Within GGA-PBEsol, the Hf$_{In}$ defect (site 2 of 4) in In$_4$AlAs$_3$Sb$_2$ (space group P1) (1 out of 12) (remark: doubtful) is found to have a net μ$_{spin}$ per cell of 0.469 μB and a maximum local spin moment of 0.160 μB.
The Pb$_{Al}$ defect in Al$_2$B$_5$N$_7$ (space group C2) (1 out of 6) was studied in GGA-PBEsol, where its theoretical widest band gap in the vicinity of the Fermi level equals 2.906 eV and its theoretical HOMO-LUMO energy gap ΔE$_{HL}$ equals 0.000 eV.